Calculated properties

r2SCAN-D4//ωB97X-D3(BJ) run on gas-phase ion-pair formation e⁻ + n-C3F7 → C3F6⁺ + F⁻ + e⁻, parent molecule: heptafluoropropyl radical (remark: not checked against measurements) finished: thermodynamic threshold energy at 0 K = 9.51 eV
PBE0-D3(BJ)//ωB97X-D3(BJ) run on electron ionization of gaseous CH2(SiH3)2 with neutral loss of CH2SiH3 to leave SiH3⁺ and 2 free electrons, parent molecule: 1,3-disilapropane (remark: not checked against measurements) finished: thermodynamic threshold energy at 0 K = 11.82 eV
ωB97M-V//ωB97X-D3(BJ) run on the gas-phase dissociative electron attachment e⁻ + WF5(OSiMe3) → WF5 + OSiMe3⁻ (remark: not checked against measurements) finished: thermodynamic threshold energy at 0 K = 1.66 eV
r2SCAN-D4//ωB97X-D3(BJ) run on fragmentation of an isolated NiCl(OH) molecule into NiCl⁻ and OH upon electron attachment (remark: not checked against measurements; a ground state's spin is unsure) finished: thermodynamic threshold energy at 0 K = 2.46 eV